First-principles data

compound; method; remark; result
amorphous indium hafnium zinc oxide (In:Hf:Zn = 3:1:2 in atomic ratio) with interstitial hydrogen; DD-PBE0; "a learned potential made the glass; not checked against measurements; some of its traps are shallow in r2SCAN, and may ionise in a larger cell"; std. dev. over samples of the +1/-1 transition energy level, most stable site for each charge 0.21 eV
amorphous indium aluminum zinc oxide (In:Al:Zn = 3:1:2 in atomic ratio) with interstitial hydrogen; DFT-r2SCAN; "a learned potential made the glass; not checked against measurements; the RPA puts such levels lower in energy"; inter-sample SD of the (+1/-1) defect transition level from each charge state's minimum-energy site (non-hydride configurations excluded at q = -1) 0.06 eV
interstitial H in amorphous In-Sn-Zn oxide (In:Sn:Zn = 4:1:1); DFT-r2SCAN; "a learned potential made the glass; not checked against measurements; the RPA puts such levels lower in energy"; inter-sample SD of the (+1/-1) defect transition level from each charge state's minimum-energy site (non-hydride configurations excluded at q = -1) 0.10 eV